Calculated properties

rev-vdW-DF2 run on surface reaction SiI2OCH(CH2N(CH3)2)(CH3)(ads) → SiIOCH(CH2N(CH3)2)(CH3)(ads) + I(ads) on NiSi(111) (Ni/Si termination) finished: Si-I distance in the transition state (breaking bond) = 3.70 Å, magnitude of the transition state's imaginary frequency (rigid slab) = 19 cm-1, net Bader charge on the adsorbate in the transition state = -0.28 e, zero-point correction to the forward barrier = -0.02 eV
rev-vdW-DF2 run on the reaction SiI3N(C(CH3)(NCH3))(CH3)* → SiI2N(C(CH3)(NCH3))(CH3)* + I* on Si-terminated CoSi2(111) finished: Si-I distance in the transition state (breaking bond) = 2.78 Å, magnitude of the transition state's imaginary frequency (rigid slab) = 36 cm-1, net Bader charge on the adsorbate in the transition state = -0.48 e, zero-point correction to the forward barrier = -0.01 eV
rev-vdW-DF2 run on SiHI* dissociation to SiH* and I* on C54-phase TiSi2(131) with mixed Si/Ti termination (indexed with a < b < c) finished: Si-I distance in the transition state (breaking bond) = 2.94 Å, magnitude of the transition state's imaginary frequency (rigid slab) = 45 cm-1, net Bader charge on the adsorbate in the transition state = -0.59 e, zero-point correction to the forward barrier = -0.01 eV
rev-vdW-DF2 run on the reaction SiClI* → SiCl* + I* on Ni-terminated δ-Ni2Si(100) (axes b < a < c) (remark: the saddle has no imaginary mode on a rigid slab) finished: Si-I distance in the transition state (breaking bond) = 4.60 Å, net Bader charge on the adsorbate in the transition state = 0.03 e, zero-point correction to the forward barrier = -0.01 eV
rev-vdW-DF2 run on the reaction SiI4* → SiI3* + I* on Si-terminated TaSi2(10-12) (remark: it probably has a faster way to split) finished: Si-I distance in the transition state (breaking bond) = 2.62 Å, magnitude of the transition state's imaginary frequency (rigid slab) = 28 cm-1, net Bader charge on the adsorbate in the transition state = -0.25 e, zero-point correction to the forward barrier = -0.01 eV
rev-vdW-DF2 run on elementary step SiI3N(CH3)2* → SiI2N(CH3)2* + I* on Si-terminated MoSi2(10-11) (hexagonal phase) (remark: the surface itself rearranges) finished: Si-I distance in the transition state (breaking bond) = 2.87 Å, magnitude of the transition state's imaginary frequency (rigid slab) = 28 cm-1, net Bader charge on the adsorbate in the transition state = -0.18 e, zero-point correction to the forward barrier = -0.03 eV
rev-vdW-DF2 run on dissociation of adsorbed SiFI into SiF* and I* on Si-terminated t-WSi2(112) (tetragonal) (remark: the saddle is mainly another motion than the bond's breaking) finished: Si-I distance in the transition state (breaking bond) = 2.61 Å, magnitude of the transition state's imaginary frequency (rigid slab) = 16 cm-1, net Bader charge on the adsorbate in the transition state = -0.21 e, zero-point correction to the forward barrier = -0.01 eV
rev-vdW-DF2 run on the reaction SiFI3* → SiFI2* + I* on Si-terminated Mo3Si(110) (remark: the barrier may be too low, as DFT didn't follow the whole path) finished: Si-I distance in the transition state (breaking bond) = 3.37 Å, magnitude of the transition state's imaginary frequency (rigid slab) = 37 cm-1, net Bader charge on the adsorbate in the transition state = -0.64 e, zero-point correction to the forward barrier = -0.01 eV